Computed values

[r2SCAN+rVV10] Nb(110) (Im-3m)/V3Sb(110) (Pm-3n) junction: separation work = 4.63 J/m2, shortest film–substrate distance = 2.32 Å, CPD = 0.89 eV